InTe2Se in P21/m, (101) surface by r2SCAN+rVV10 -> E_surf 0.34 J m-2
Hf2Co2Zn(110) in P4/mbm, tetragonal by r2SCAN -> E_surf 1.97 J m-2
Hf2CoP(012) in P2_1/m, monoclinic, non-spin-polarized by r2SCAN -> E_surf 1.76 J m-2
KBa3Ga5Se10Cl2(1-10) in P1, triclinic by r2SCAN+rVV10 -> E_surf 0.49 J m-2
ScIn3Al8Sb12(100) in P1, triclinic by r2SCAN -> E_surf 0.65 J m-2
Zr5NiSn3(11-20) in P6_3/mcm, hexagonal, non-spin-polarized by PBEsol -> E_surf 1.71 J m-2
LiTiIrAl(331) in F-43m, cubic by r2SCAN -> E_surf 1.85 J m-2
Hf2Al(110) in I4/mcm, tetragonal by PBEsol -> E_surf 2.13 J m-2
stannite Cu2HgGeTe4(102) in I-42m, tetragonal by r2SCAN+rVV10 -> E_surf 0.47 J m-2
Ba8Ga8O19 in C2/m, (021) surface by r2SCAN -> E_surf 0.85 J m-2
SrLaNi8B2(10-11) in P6/mmm, hexagonal, non-spin-polarized by PBEsol -> E_surf 1.82 J m-2
Y16Al15MoO48(102) in P-1, triclinic by r2SCAN -> E_surf 1.64 J m-2